{"compound": "elemental silicon", "space_group": "Fd3̄m", "system": "periodically ordered alloy containing 1 Be_Si per 16 Si lattice sites, F4̄3m Si₁₅Be cell, zero net charge, (111)[112̄] shear deformation with all other strains free to relax", "method": "RPBE", "Cauchy shear stress at 1.4% shear strain [GPa]": 0.49, "Cauchy shear stress at 3.5% shear strain [GPa]": 1.14, "Cauchy shear stress at 7% shear strain [GPa]": 2.31, "Cauchy shear stress at 10.5% shear strain [GPa]": 3.43, "Cauchy shear stress at 14% shear strain [GPa]": 4.56, "Cauchy shear stress at 17.5% shear strain [GPa]": 5.54}
{"compound": "aluminium nitride", "space_group": "P6₃mc", "system": "periodically ordered alloy containing 1 B_Al per 6 Al lattice sites, WZ structure, P31m Al₅BN₆ cell, charge state q = 0, (101̄0)[1̄21̄0] shear loading, other σij = 0", "method": "DFT-PBEsol", "Cauchy shear stress at 21% shear strain [GPa]": 18.6, "Cauchy shear stress at 24.5% shear strain [GPa]": 18.3}